Relaxed structures from a DFT study of interstitial H at the 90° Shockley partial in Si (Fd-3m)

They can include metastable forms and reference structures, such as a clean host or a free molecule. Learned potentials proposed many of the starting structures, and made any amorphous part.

The defect in the dipole's cell (HSi576, net moment 1 μB), relaxed in r2SCAN:
577
Lattice="18.8433 -18.9121 -0.0004 21.0148 18.9121 -0.0003 0 0 15.3992" pbc="T T T"
Si 16.455 -12.991 0.041
Si 23.083 -12.993 0.043
Si 18.67 -12.205 0.036
Si 25.255 -12.159 0.037
Si 11.926 -9.856 0.027
Si 7.476 -6.658 0.047
Si 9.706 -5.789 0.043
Si 30.708 5.779 0.038
Si 32.942 6.654 0.042
Si 26.255 9.057 -0.001
Si 28.495 9.854 0.027
Si 15.166 12.176 0.022
Si 21.755 12.212 0.032
Si 17.341 13.005 0.031
Si 23.97 12.998 0.043
Si 21.01 -16.152 0.095
Si 16.555 -15.351 0.08
Si 9.696 -3.373 0.065
Si 31.76 -2.875 0.096
Si 5.07 -2.749 0.103
Si 35.357 2.757 0.088
Si 8.649 2.899 0.126
Si 30.708 3.354 0.053
Si 4.342 3.567 0.098
Si 17.242 15.358 0.078
Si 23.873 15.358 0.084
Si 19.42 16.162 0.086
Si 37.941 -0.393 0.164
Si 2.487 0.403 0.183
Si 35.676 0.399 0.21
Si 4.744 -0.392 0.255
Si 31.298 -0.593 0.451
Si 9.095 0.621 0.528
Si 29.03 -0.611 1.444
Si 11.362 0.63 1.422
Si 15.739 -0.395 1.693
Si 26.419 -3.59 1.823
Si 13.147 -3.474 1.823
Si 19.884 -3.545 1.837
Si 28.633 -2.897 1.805
Si 15.446 -2.741 1.82
Si 22.114 -2.74 1.836
Si 22.342 -0.386 1.801
Si 18 0.395 1.761
Si 24.57 0.419 1.785
Si 18.282 2.744 1.818
Si 24.947 2.758 1.842
Si 11.777 2.912 1.783
Si 13.991 3.599 1.802
Si 20.518 3.551 1.833
Si 14.053 5.937 1.842
Si 15.291 -9.841 1.925
Si 21.944 -9.846 1.918
Si 28.52 -9.798 1.868
Si 17.522 -9.057 1.916
Si 24.14 -9.04 1.91
Si 30.737 -6.792 1.865
Si 17.552 -6.695 1.877
Si 24.158 -6.696 1.873
Si 13.083 -5.855 1.877
Si 19.783 -5.904 1.872
Si 26.363 -5.928 1.853
Si 27.25 3.501 1.853
Si 20.629 5.91 1.867
Si 27.327 5.875 1.892
Si 16.259 6.706 1.862
Si 22.862 6.701 1.879
Si 9.687 6.798 1.861
Si 16.281 9.05 1.899
Si 22.898 9.064 1.915
Si 11.904 9.806 1.867
Si 25.13 9.847 1.928
Si 18.477 9.856 1.911
Si 18.441 12.21 1.95
Si 17.697 -16.143 2.011
Si 19.894 -15.35 2.011
Si 13.089 -13.021 1.971
Si 19.787 -12.994 1.966
Si 15.316 -12.212 1.96
Si 21.984 -12.199 1.961
Si 10.813 -9.028 1.953
Si 10.826 -6.622 1.956
Si 32.913 -5.974 1.951
Si 6.32 -5.888 1.977
Si 32.85 -3.641 2.009
Si 6.248 -3.515 2.014
Si 34.984 -2.759 2.012
Si 8.468 -2.649 2.025
Si 31.952 2.653 2.009
Si 5.442 2.768 2.033
Si 34.176 3.52 2.001
Si 7.57 3.661 2.039
Si 7.509 5.992 1.968
Si 29.593 6.624 1.953
Si 29.609 9.03 1.953
Si 25.108 12.218 1.962
Si 20.64 13.004 1.961
Si 20.536 15.36 2.004
Si 22.734 16.152 2.015
Si 1.413 -0.4 2.097
Si 39.016 0.409 2.084
Si 34.61 -0.413 2.161
Si 5.816 0.422 2.2
Si 32.319 0.31 2.326
Si 8.093 -0.311 2.386
Si 12.373 -0.303 3.419
Si 28.04 0.313 3.452
Si 25.739 -0.395 3.624
Si 14.666 0.407 3.594
Si 29.646 -3.748 3.746
Si 25.415 -2.739 3.738
Si 12.024 -2.646 3.739
Si 19.055 -0.399 3.707
Si 21.298 0.414 3.728
Si 14.996 2.751 3.72
Si 17.218 3.54 3.746
Si 10.774 3.759 3.734
Si 18.637 -9.842 3.845
Si 25.225 -9.824 3.839
Si 14.167 -9.049 3.846
Si 20.852 -9.049 3.838
Si 27.422 -9.049 3.795
Si 14.194 -6.668 3.807
Si 20.88 -6.691 3.8
Si 27.423 -6.73 3.78
Si 29.641 -6.052 3.777
Si 16.448 -5.903 3.797
Si 23.094 -5.887 3.793
Si 16.543 -3.54 3.754
Si 23.194 -3.531 3.758
Si 18.802 -2.751 3.759
Si 28.392 2.657 3.752
Si 21.596 2.763 3.761
Si 23.857 3.556 3.772
Si 17.323 5.897 3.783
Si 23.965 5.917 3.805
Si 10.78 6.064 3.774
Si 12.999 6.741 3.772
Si 19.538 6.7 3.796
Si 26.219 6.684 3.82
Si 13.002 9.06 3.793
Si 19.571 9.058 3.831
Si 15.198 9.838 3.828
Si 21.787 9.85 3.844
Si 21.013 -16.151 3.942
Si 16.558 -15.349 3.927
Si 16.457 -12.989 3.889
Si 23.086 -12.991 3.892
Si 18.672 -12.202 3.885
Si 25.257 -12.157 3.886
Si 11.929 -9.85 3.877
Si 7.476 -6.656 3.897
Si 9.705 -5.788 3.893
Si 9.696 -3.372 3.915
Si 35.361 2.757 3.935
Si 30.727 3.379 3.902
Si 4.345 3.569 3.946
Si 30.718 5.795 3.888
Si 32.949 6.663 3.891
Si 26.253 9.062 3.853
Si 28.494 9.857 3.878
Si 15.169 12.172 3.869
Si 21.756 12.21 3.88
Si 17.343 13.003 3.88
Si 23.972 12.997 3.892
Si 17.245 15.355 3.927
Si 23.876 15.357 3.932
Si 19.422 16.162 3.934
Si 31.776 -2.887 3.954
Si 5.072 -2.749 3.951
Si 37.949 -0.393 4.014
Si 2.498 0.405 4.02
Si 8.648 2.898 3.977
Si 4.75 -0.392 4.098
Si 35.687 0.4 4.06
Si 31.327 -0.609 4.336
Si 9.092 0.62 4.379
Si 29.073 -0.612 5.304
Si 11.359 0.63 5.273
Si 15.733 -0.394 5.549
Si 28.65 -2.895 5.648
Si 22.415 -0.385 5.625
Si 17.991 0.398 5.622
Si 24.684 0.405 5.58
Si 11.776 2.912 5.633
Si 28.521 -9.795 5.717
Si 30.738 -6.784 5.712
Si 17.558 -6.69 5.726
Si 24.165 -6.691 5.721
Si 13.083 -5.854 5.727
Si 19.791 -5.899 5.721
Si 26.37 -5.92 5.7
Si 26.434 -3.581 5.667
Si 13.145 -3.473 5.674
Si 19.897 -3.54 5.684
Si 15.443 -2.74 5.672
Si 22.133 -2.733 5.679
Si 18.28 2.747 5.671
Si 24.973 2.752 5.682
Si 27.276 3.482 5.688
Si 13.989 3.599 5.653
Si 20.516 3.554 5.689
Si 14.052 5.938 5.694
Si 20.627 5.912 5.721
Si 27.339 5.863 5.735
Si 16.259 6.704 5.712
Si 22.861 6.704 5.734
Si 9.687 6.8 5.71
Si 16.282 9.047 5.747
Si 11.904 9.812 5.716
Si 13.095 -13.014 5.82
Si 19.792 -12.99 5.815
Si 15.322 -12.207 5.809
Si 21.988 -12.195 5.81
Si 15.295 -9.837 5.775
Si 21.949 -9.841 5.767
Si 17.527 -9.053 5.765
Si 10.814 -9.025 5.803
Si 24.144 -9.035 5.759
Si 10.826 -6.62 5.806
Si 32.92 -5.983 5.801
Si 6.319 -5.887 5.827
Si 34.188 3.526 5.849
Si 7.509 5.994 5.817
Si 29.597 6.631 5.802
Si 29.61 9.035 5.804
Si 22.897 9.066 5.768
Si 25.129 9.85 5.782
Si 18.479 9.853 5.76
Si 18.446 12.206 5.797
Si 25.107 12.22 5.814
Si 20.643 13.001 5.809
Si 20.542 15.356 5.849
Si 17.706 -16.139 5.857
Si 19.9 -15.345 5.859
Si 32.866 -3.652 5.86
Si 6.247 -3.514 5.865
Si 34.996 -2.759 5.863
Si 8.467 -2.649 5.875
Si 1.436 -0.398 5.935
Si 39.055 0.416 5.913
Si 31.966 2.66 5.856
Si 5.441 2.769 5.883
Si 7.569 3.662 5.888
Si 22.739 16.151 5.862
Si 34.638 -0.41 6.014
Si 5.81 0.422 6.051
Si 8.088 -0.311 6.237
Si 32.353 0.319 6.184
Si 12.368 -0.304 7.27
Si 28.081 0.31 7.33
Si 14.658 0.408 7.445
Si 19.085 -0.398 7.545
Si 25.775 -0.393 7.479
Si 27.424 -9.044 7.644
Si 20.886 -6.686 7.649
Si 27.427 -6.724 7.629
Si 29.646 -6.044 7.628
Si 16.451 -5.9 7.645
Si 23.101 -5.882 7.642
Si 29.657 -3.739 7.597
Si 16.549 -3.537 7.602
Si 23.205 -3.526 7.606
Si 18.811 -2.749 7.604
Si 25.429 -2.735 7.586
Si 12.022 -2.646 7.59
Si 21.346 0.408 7.557
Si 28.409 2.658 7.604
Si 14.993 2.751 7.571
Si 21.61 2.76 7.607
Si 17.215 3.543 7.597
Si 23.874 3.546 7.615
Si 10.773 3.76 7.584
Si 17.321 5.9 7.635
Si 10.78 6.066 7.624
Si 12.997 6.747 7.624
Si 19.536 6.702 7.648
Si 13 9.068 7.645
Si 16.466 -12.981 7.738
Si 23.086 -12.989 7.742
Si 18.68 -12.196 7.734
Si 25.258 -12.155 7.736
Si 11.932 -9.846 7.726
Si 18.642 -9.837 7.695
Si 25.227 -9.821 7.689
Si 14.171 -9.045 7.695
Si 20.857 -9.044 7.687
Si 7.475 -6.656 7.748
Si 14.197 -6.665 7.656
Si 9.705 -5.788 7.744
Si 30.741 3.389 7.746
Si 30.724 5.802 7.736
Si 23.972 5.91 7.652
Si 26.227 6.674 7.665
Si 32.955 6.669 7.74
Si 19.57 9.06 7.683
Si 26.256 9.056 7.701
Si 15.201 9.831 7.677
Si 21.785 9.853 7.696
Si 28.495 9.857 7.729
Si 15.176 12.162 7.717
Si 21.755 12.213 7.732
Si 17.35 12.996 7.728
Si 23.97 13 7.743
Si 21.011 -16.15 7.793
Si 16.571 -15.34 7.775
Si 9.694 -3.372 7.765
Si 31.794 -2.892 7.798
Si 5.07 -2.748 7.802
Si 38.009 -0.39 7.839
Si 35.38 2.767 7.779
Si 8.647 2.899 7.827
Si 4.344 3.57 7.797
Si 17.257 15.347 7.773
Si 23.874 15.36 7.783
Si 19.433 16.159 7.78
Si 2.49 0.405 7.878
Si 35.781 0.419 7.863
Si 4.745 -0.391 7.952
Si 31.376 -0.61 8.178
Si 9.089 0.621 8.23
Si 11.356 0.63 9.124
Si 29.134 -0.608 9.191
Si 15.739 -0.395 9.391
Si 24.704 0.399 9.436
Si 26.441 -3.575 9.518
Si 13.146 -3.473 9.522
Si 19.9 -3.538 9.532
Si 28.658 -2.883 9.499
Si 15.446 -2.74 9.519
Si 22.137 -2.733 9.526
Si 22.43 -0.385 9.476
Si 18 0.397 9.457
Si 18.283 2.746 9.516
Si 24.982 2.748 9.534
Si 11.774 2.912 9.483
Si 27.285 3.477 9.541
Si 13.988 3.599 9.503
Si 20.519 3.552 9.531
Si 14.052 5.938 9.542
Si 15.3 -9.83 9.624
Si 21.95 -9.84 9.618
Si 28.521 -9.792 9.567
Si 17.53 -9.049 9.615
Si 24.146 -9.032 9.609
Si 30.734 -6.77 9.57
Si 17.56 -6.687 9.575
Si 24.168 -6.687 9.571
Si 32.927 -5.994 9.646
Si 13.084 -5.853 9.576
Si 19.793 -5.897 9.569
Si 26.374 -5.915 9.55
Si 20.63 5.911 9.567
Si 27.343 5.859 9.585
Si 16.257 6.707 9.564
Si 22.863 6.701 9.579
Si 9.687 6.803 9.56
Si 16.281 9.05 9.602
Si 22.898 9.064 9.616
Si 11.901 9.823 9.57
Si 25.13 9.848 9.628
Si 18.478 9.855 9.613
Si 17.702 -16.139 9.711
Si 19.898 -15.346 9.711
Si 13.108 -13.001 9.668
Si 19.791 -12.99 9.666
Si 15.331 -12.198 9.658
Si 21.988 -12.195 9.661
Si 10.815 -9.025 9.653
Si 10.827 -6.62 9.656
Si 6.319 -5.887 9.678
Si 32.879 -3.67 9.699
Si 6.246 -3.514 9.716
Si 35.008 -2.766 9.702
Si 8.466 -2.649 9.726
Si 31.994 2.686 9.69
Si 5.44 2.77 9.733
Si 34.207 3.545 9.695
Si 7.568 3.663 9.739
Si 7.509 5.995 9.667
Si 29.6 6.629 9.652
Si 29.611 9.033 9.653
Si 18.444 12.209 9.652
Si 25.107 12.219 9.663
Si 20.641 13.005 9.662
Si 20.54 15.36 9.704
Si 22.737 16.154 9.715
Si 1.424 -0.397 9.798
Si 34.767 -0.404 9.796
Si 39.035 0.414 9.783
Si 5.808 0.422 9.904
Si 32.553 0.375 9.889
Si 8.086 -0.311 10.089
Si 12.372 -0.304 11.117
Si 28.131 0.31 11.206
Si 25.794 -0.397 11.342
Si 14.665 0.407 11.291
Si 25.428 -2.739 11.439
Si 12.023 -2.646 11.439
Si 19.075 -0.399 11.387
Si 21.328 0.409 11.392
Si 14.996 2.751 11.418
Si 17.218 3.541 11.444
Si 10.773 3.761 11.434
Si 18.64 -9.839 11.545
Si 25.229 -9.818 11.538
Si 14.17 -9.047 11.545
Si 20.854 -9.047 11.537
Si 27.426 -9.038 11.494
Si 14.197 -6.666 11.506
Si 20.883 -6.688 11.498
Si 27.428 -6.715 11.481
Si 29.644 -6.012 11.487
Si 16.451 -5.901 11.494
Si 23.098 -5.885 11.491
Si 29.646 -3.694 11.465
Si 16.548 -3.538 11.45
Si 23.203 -3.527 11.454
Si 18.809 -2.75 11.451
Si 28.416 2.661 11.463
Si 21.606 2.76 11.452
Si 23.868 3.547 11.458
Si 17.323 5.898 11.484
Si 23.97 5.91 11.499
Si 10.78 6.066 11.473
Si 12.998 6.744 11.471
Si 19.538 6.701 11.496
Si 26.225 6.676 11.511
Si 13.001 9.065 11.491
Si 19.571 9.059 11.533
Si 26.255 9.057 11.548
Si 15.199 9.838 11.532
Si 21.786 9.852 11.544
Si 21.011 -16.15 11.645
Si 16.562 -15.345 11.629
Si 16.461 -12.986 11.59
Si 23.086 -12.989 11.592
Si 18.675 -12.199 11.585
Si 25.258 -12.153 11.586
Si 11.932 -9.848 11.576
Si 7.475 -6.657 11.597
Si 9.705 -5.788 11.593
Si 9.695 -3.372 11.615
Si 31.806 -2.888 11.622
Si 35.366 2.763 11.637
Si 30.746 3.375 11.593
Si 4.344 3.57 11.648
Si 30.728 5.792 11.581
Si 32.956 6.666 11.589
Si 28.495 9.855 11.578
Si 15.17 12.172 11.577
Si 21.755 12.212 11.582
Si 17.344 13.003 11.582
Si 23.97 12.999 11.593
Si 17.25 15.355 11.628
Si 23.873 15.359 11.635
Si 19.426 16.164 11.636
Si 5.069 -2.748 11.653
Si 37.97 -0.388 11.717
Si 2.488 0.405 11.733
Si 8.648 2.899 11.676
Si 31.653 -0.577 11.79
Si 4.743 -0.392 11.805
Si 35.721 0.409 11.757
Si 9.091 0.62 12.079
Si 11.36 0.63 12.972
Si 15.74 -0.395 13.24
Si 28.71 -0.613 13.263
Si 22.396 -0.386 13.312
Si 18 0.396 13.306
Si 24.655 0.403 13.268
Si 11.776 2.912 13.332
Si 28.52 -9.794 13.416
Si 30.734 -6.78 13.411
Si 17.556 -6.692 13.425
Si 24.146 -6.706 13.423
Si 13.083 -5.855 13.426
Si 19.788 -5.901 13.418
Si 26.348 -5.945 13.406
Si 26.391 -3.616 13.38
Si 13.147 -3.474 13.372
Si 19.894 -3.542 13.38
Si 28.595 -2.932 13.39
Si 15.446 -2.741 13.369
Si 22.129 -2.736 13.375
Si 18.283 2.745 13.366
Si 24.965 2.748 13.38
Si 27.265 3.484 13.383
Si 13.99 3.598 13.351
Si 20.519 3.551 13.38
Si 14.053 5.937 13.391
Si 20.63 5.91 13.417
Si 27.336 5.863 13.431
Si 16.259 6.705 13.413
Si 22.863 6.701 13.427
Si 9.686 6.802 13.409
Si 11.903 9.815 13.413
Si 13.092 -13.018 13.521
Si 19.786 -12.995 13.516
Si 15.319 -12.21 13.51
Si 21.983 -12.202 13.511
Si 15.294 -9.839 13.475
Si 21.941 -9.849 13.468
Si 17.525 -9.055 13.465
Si 10.814 -9.028 13.503
Si 24.135 -9.046 13.46
Si 10.826 -6.623 13.506
Si 32.911 -5.97 13.503
Si 6.319 -5.887 13.527
Si 7.509 5.994 13.517
Si 29.598 6.62 13.498
Si 16.281 9.049 13.451
Si 29.611 9.027 13.502
Si 22.898 9.064 13.465
Si 25.13 9.848 13.477
Si 18.478 9.855 13.462
Si 18.442 12.21 13.502
Si 25.107 12.218 13.512
Si 20.64 13.004 13.512
Si 17.698 -16.142 13.563
Si 19.894 -15.35 13.562
Si 32.855 -3.636 13.563
Si 6.247 -3.514 13.565
Si 34.989 -2.756 13.558
Si 8.467 -2.649 13.576
H 30.127 -0.302 13.604
Si 39.027 0.411 13.642
Si 31.956 2.66 13.554
Si 5.441 2.769 13.583
Si 34.18 3.522 13.552
Si 7.568 3.663 13.589
Si 20.537 15.36 13.555
Si 22.734 16.152 13.566
Si 1.418 -0.399 13.651
Si 34.622 -0.408 13.686
Si 32.333 0.316 13.833
Si 5.809 0.422 13.754
Si 8.089 -0.311 13.938
Si 12.374 -0.304 14.967
Si 14.666 0.407 15.141
Si 19.072 -0.4 15.239
Si 21.324 0.409 15.249
Si 27.776 0.351 15.162
Si 27.42 -9.053 15.345
Si 27.418 -6.735 15.332
Si 29.639 -6.063 15.332
Si 16.448 -5.904 15.345
Si 23.083 -5.897 15.345
Si 29.639 -3.762 15.314
Si 16.547 -3.54 15.301
Si 23.172 -3.543 15.312
Si 18.807 -2.752 15.302
Si 25.385 -2.758 15.3
Si 12.024 -2.646 15.288
Si 25.568 -0.402 15.251
Si 28.345 2.665 15.322
Si 14.996 2.75 15.268
Si 21.602 2.76 15.304
Si 17.218 3.54 15.294
Si 23.863 3.549 15.309
Si 10.775 3.76 15.283
Si 17.323 5.897 15.333
Si 23.968 5.912 15.348
Si 10.78 6.066 15.322
Si 12.999 6.744 15.32
Si 19.538 6.7 15.345
Si 13.001 9.064 15.34
Si 18.634 -9.845 15.395
Si 25.223 -9.827 15.389
Si 14.165 -9.052 15.395
Si 20.848 -9.054 15.388
Si 14.194 -6.67 15.356
Si 20.872 -6.697 15.351
Si 26.223 6.677 15.361
Si 19.571 9.059 15.382
Si 15.197 9.841 15.378
Si 21.786 9.852 15.394
